{"formula": "Sr2PdPt3Sn4", "sg": "P-4m2, #115", "xc": "r2SCAN", "Sn 5p PDOS per atom integrated over occupied states": 2.9, "centre of gravity of the occupied Sn 5p states with respect to the Fermi energy [eV]": -3.19}
{"formula": "Nb2VSn", "sg": "P42/mmc, #131", "xc": "r2SCAN", "Sn 5p PDOS per atom integrated over occupied states": 3.0, "centre of gravity of the occupied Sn 5p states with respect to the Fermi energy [eV]": -3.27}
{"formula": "MgZr5", "sg": "Cmmm, #65", "xc": "r2SCAN", "Zr 4d PDOS per atom integrated over occupied states": 3.2, "centre of gravity of the occupied Zr 4d states with respect to the Fermi energy [eV]": -1.32}
{"formula": "Ag2BiF6", "sg": "Pmn21, #31", "xc": "r2SCAN", "F 2p PDOS per atom integrated over occupied states": 5.7, "centre of gravity of the occupied F 2p states with respect to the Fermi energy [eV]": -4.04}
{"formula": "BiInSn2S5", "sg": "Cmc21, #36", "xc": "r2SCAN+rVV10", "Bi 6s PDOS per atom integrated over occupied states": 2.0, "occupied Bi 6s band centre relative to the VBM [eV]": -10.13, "Bi 6p PDOS per atom integrated over occupied states": 2.2, "In 5s PDOS per atom integrated over occupied states": 1.0, "occupied In 5s band centre relative to the VBM [eV]": -6.81, "In 5p PDOS per atom integrated over occupied states": 1.6}
{"formula": "VCrRhPt", "sg": "I-4m2, #119", "xc": "r2SCAN", "V 3d PDOS per atom integrated over occupied states": 3.8, "centre of gravity of the occupied V 3d states with respect to the Fermi energy [eV]": -1.91, "Cr 3d PDOS per atom integrated over occupied states": 5.0, "centre of gravity of the occupied Cr 3d states with respect to the Fermi energy [eV]": -1.98, "Rh 4d PDOS per atom integrated over occupied states": 8.3, "centre of gravity of the occupied Rh 4d states with respect to the Fermi energy [eV]": -2.92}
{"formula": "NdCoIn5", "sg": "P4/mmm, #123", "xc": "r2SCAN", "In 5p PDOS per atom integrated over occupied states": 2.0, "centre of gravity of the occupied In 5p states with respect to the Fermi energy [eV]": -3.20}
{"formula": "LaNi2Al", "sg": "Pmma, #51", "xc": "r2SCAN", "Al 3p PDOS per atom integrated over occupied states": 2.2, "centre of gravity of the occupied Al 3p states with respect to the Fermi energy [eV]": -2.48}
{"formula": "Ba2AlGe", "sg": "Amm2, #38", "xc": "r2SCAN", "Ge 4p PDOS per atom integrated over occupied states": 3.8, "centre of gravity of the occupied Ge 4p states with respect to the Fermi energy [eV]": -1.71}
{"formula": "La2NiZnC", "sg": "P4/mmm, #123", "xc": "r2SCAN", "La 5d PDOS per atom integrated over occupied states": 2.3, "centre of gravity of the occupied La 5d states with respect to the Fermi energy [eV]": -2.03, "La 4f PDOS per atom integrated over occupied states": 0.2, "centre of gravity of the occupied La 4f states with respect to the Fermi energy [eV]": -1.60, "Ni 3d PDOS per atom integrated over occupied states": 8.6, "centre of gravity of the occupied Ni 3d states with respect to the Fermi energy [eV]": -2.46}
{"formula": "Ba2RhIr3Sb4", "sg": "P-4m2, #115", "xc": "r2SCAN", "Ba 5p PDOS per atom integrated over occupied states": 6.0, "centre of gravity of the occupied Ba 5p states with respect to the Fermi energy [eV]": -13.23, "Rh 4d PDOS per atom integrated over occupied states": 8.5, "centre of gravity of the occupied Rh 4d states with respect to the Fermi energy [eV]": -2.44, "Ir 5d PDOS per atom integrated over occupied states": 8.3, "centre of gravity of the occupied Ir 5d states with respect to the Fermi energy [eV]": -2.61}
{"formula": "Sc3ZnC4", "sg": "Immm", "xc": "r2SCAN", "Sc 3d PDOS per atom integrated over occupied states": 1.9, "centre of gravity of the occupied Sc 3d states with respect to the Fermi energy [eV]": -2.92, "Zn 3d PDOS per atom integrated over occupied states": 9.9, "centre of gravity of the occupied Zn 3d states with respect to the Fermi energy [eV]": -7.65, "C 2p PDOS per atom integrated over occupied states": 3.4, "centre of gravity of the occupied C 2p states with respect to the Fermi energy [eV]": -4.63}
{"formula": "CaGaSi", "sg": "I41md, #109", "xc": "r2SCAN", "Ga 4s PDOS per atom integrated over occupied states": 1.1, "centre of gravity of the occupied Ga 4s states with respect to the Fermi energy [eV]": -7.55, "Ga 4p PDOS per atom integrated over occupied states": 2.7, "centre of gravity of the occupied Ga 4p states with respect to the Fermi energy [eV]": -3.30, "Si 3p PDOS per atom integrated over occupied states": 3.3, "centre of gravity of the occupied Si 3p states with respect to the Fermi energy [eV]": -3.01}
{"formula": "La8NiRh5", "sg": "I-4, #82", "xc": "r2SCAN", "La 5d PDOS per atom integrated over occupied states": 2.1, "centre of gravity of the occupied La 5d states with respect to the Fermi energy [eV]": -2.02, "La 4f PDOS per atom integrated over occupied states": 0.2, "centre of gravity of the occupied La 4f states with respect to the Fermi energy [eV]": -1.86, "Ni 3d PDOS per atom integrated over occupied states": 8.9, "centre of gravity of the occupied Ni 3d states with respect to the Fermi energy [eV]": -1.69}
{"formula": "K3Sm2HoO6", "sg": "C2/m, #12", "xc": "r2SCAN", "O 2p PDOS per atom integrated over occupied states": 5.0, "occupied O 2p band centre relative to the VBM [eV]": -1.00}
{"formula": "Hf2TiGa", "sg": "P4/mmm, #123", "xc": "r2SCAN", "Ga 4p PDOS per atom integrated over occupied states": 2.5, "centre of gravity of the occupied Ga 4p states with respect to the Fermi energy [eV]": -2.76}